Simulation summary

formula & symmetry & system & functional & result \\
\hline
rock-salt LuBi & Fm-3m & -1.5% uniaxial strain along [001] & DFT-PBEsol & average volume per atom 28.5 Å³ per atom \\
cubic Tl4MoS4 & No. 215 & - & MACE-MPA-0 (machine-learned potential) & polycrystalline longitudinal sound velocity 1.658 km s⁻¹; S-wave velocity of the polycrystalline material 0.451 km s⁻¹; Debye temperature from elastic wave velocities 49.64 K \\
triclinic C10H10Cl2HgN6O2 & No. 2 & under an applied pressure of 4.5 GPa & HSE06+D3(BJ) & calculated lowest direct bandgap 3.125 eV; directionally averaged hole effective mass (harmonic mean) 1.351 m_0 \\
monoclinic C7H10O5 & No. 4 & under an applied pressure of 6 GPa & r2SCAN+D3(BJ) & first-shell O bond distance (max.) 1.471 Å; change in cell volume -19.07 % \\
C15b MgCu4Sn & - & - & DFT-PBEsol & calculated Eg 0.00 eV \\
orthorhombic CSi3 & No. 59 & - & hybrid DFT (HSE06) & calculated Eg 0.00 eV \\
triclinic C34H20F4O2 & No. 2 & - & PET-MAD-S 1.6+D3(BJ) (machine-learned potential) & lowest optical phonon frequency at Γ (imaginary shown as negative) 46.56 1/cm \\
tetragonal SrLi4Ge3 & No. 123 & - & DFT (r2SCAN) & DOS near EF (about ±0.2 eV) 0.438 states/eV per atom; arithmetic mean of the Voigt and Reuss shear moduli 19.67 GPa; E_VRH 48.75 GPa; elastic tensor component C11 56.31 GPa; elastic tensor component C12 21.80 GPa; elastic tensor component C13 20.14 GPa \\